Calculated properties

[GGA-PBEsol] tetragonal WPt3Zn2 (space group P4/mmm): near-Fermi-level density of states (DOS, window half-width ≈ 0.2 eV) = 0.404 states/eV per atom, modulus of rigidity (Hill average) = 97.98 GPa, Hill Young's modulus E_H = 257.1 GPa, c11 = 434.4 GPa, c12 = 92.43 GPa, c13 = 174.0 GPa
[HSE06] YIn2S3 (space group P-3m1), on the lattice of YSc2S3: near-Fermi-level density of states (DOS, window half-width ≈ 0.2 eV) = 0.457 states/eV per atom